DFT results

[rev-vdW-DF2] Hf(CH3NCH2)(N(CH3)2)2Cp adsorbed on Hf/N-terminated HfN(100) (remark: some starts fell apart, so it may be short-lived): shortest Hf–N bond length between adsorbate and surface = 2.22 Å, nearest-neighbour distance from adsorbate Hf to surface Hf = 3.18 Å, shortest C–Hf bond length between adsorbate and surface = 2.45 Å, shortest N–Hf bond length between adsorbate and surface = 2.29 Å, largest Hf-C bond length inside the adsorbate = 2.75 Å, largest Hf-N bond length inside the adsorbate = 2.40 Å